r2SCAN meta-GGA run on amorphous InGaZnO4, Ga atom (bonded to 5 O; to 6 O without the defect; 3.49 Å from the defect) at interstitial H (charge -1; as a hydroxyl; nearest metals Ga at 2.5 Å, In at 2.7 Å, In at 2.9 Å, In at 2.9 Å and Zn at 3.0 Å) (remark: not checked against measurements; a learned potential made the glass; it may ionize in a larger cell; metals trap two of the electrons, and in HSE06 such forms are almost never as stable as charge +1; includes a lasting rearrangement of the glass; without the cell's charged background, about 0.2 eV higher per unit of positive charge; with the core hole its sign may differ) finished: initial-state Ga 1s binding-energy shift (relative to its element's mean in the defect-free film) = 0.01 eV, initial-state Ga 1s binding-energy shift (relative to the same atom without the defect) = 0.28 eV